Simulation summary

crystal & symmetry & case & method & remark & result \\
\hline
Zr5Pb3P & P63/mcm & neutral Pb vacancy, 36-atom cell & HSE06 & - & density of states within about 0.4 eV of the Fermi energy 0.502 states/eV per atom \\
fluorite-type PtAl2 & Fm-3m & Fe substituting for Pt, 1 in 16 & HSE06 & - & density of states within about 0.4 eV of the Fermi energy 0.336 states/eV per atom; spin polarisation of the electronic states near the Fermi level -4.60 %; largest local magnetic moment (spin contribution) 2.437 μ_B \\
NiTa$_{3}$ & Pm$\bar{3}$n & Au replacing Ni (Au$_{Ni}$), substituted fraction x = 1/8 & HSE06 & - & density of states within about 0.4 eV of the Fermi energy 0.823 states/eV per atom \\
CuI$_{3}$ & P$\bar{1}$ & neutral Cu vacancy (V$_{Cu}$), periodic cell with 32 atoms & HSE06 & - & density of states within about 0.4 eV of the Fermi energy 0.417 states/eV per atom \\
MoSi$_{2}$O$_{6}$ & C2/c & - & r2SCAN & doubtful: the cell isn't fully relaxed & density of states within about 0.4 eV of the Fermi energy 0.084 states/eV per atom \\
Ni$_{2}$Sr$_{2}$S$_{5}$O & Amm2 & - & TASK & - & density of states within about 0.4 eV of the Fermi energy 0.388 states/eV per atom \\
Al$_{4}$MoTi & I$\bar{4}$m2 & vanadium replacing Mo, substituted fraction x = 1/4 & HISS & - & density of states within about 0.4 eV of the Fermi energy 0.330 states/eV per atom \\
Cu$_{3}$SbS$_{4}$ & Pmn2$_{1}$ & Te replacing S (Te$_{S}$) (site 3 of 3), substituted fraction x = 1/16 & r2SCAN & - & density of states within about 0.4 eV of the Fermi energy 0.235 states/eV per atom \\
D019 Ir$_{3}$W & P6$_{3}$/mmc & Zr replacing W (Zr$_{W}$), substituted fraction x = 1/6 & PBEsol & - & density of states within about 0.4 eV of the Fermi energy 0.488 states/eV per atom \\
Al$_{2}$Nb$_{3}$ZrC$_{2}$ & P3m1 & - & mTASK & - & density of states within about 0.4 eV of the Fermi energy 0.315 states/eV per atom \\
Ba2Mg4Sn3Sb & P-4m2 & Si substituting for Sb, 1 in 4 & r²SCAN+SOC & doubtful & density of states within about 0.4 eV of the Fermi energy 0.232 states/eV per atom \\
6R-TaS2 & R3m & Se substituting for Ta (site 2 of 2), 1 in 8 & vdW-DF-cx & - & density of states within about 0.4 eV of the Fermi energy 0.405 states/eV per atom \\